First-principles data

compound; space group; case; method; result
Cs2ZnF5; P4/mmm; (001) plane strained biaxially by +1%; MS-PBEl; "strain energy 0.032 meV/atom; average in-plane normal stress (+ tensile, − compressive) 0.239 GPa"
ordered In0.5Al0.5P; P-4m2; at a pressure of 2 GPa; HSE06; change in cell volume -2.360 %